Calculated properties

r²SCAN+rVV10 predicts that the etch step (*O)3Si(OH) + HF(g) → (*O)2SiF(OH) + *OH (HF breaking the Si-O back bond) on OH-terminated α-cristobalite SiO2(101) (4.9 single silanols/nm²) (1.63 nm² cell) has a Bader charge of the reacting Si atom at the transition state of 3.35 e, a Bader charge of the reacting O atom at the transition state of -1.59 e, a Bader charge of the reacting F atom at the transition state of -0.81 e and a Bader charge of the reacting H atom at the transition state of 0.68 e.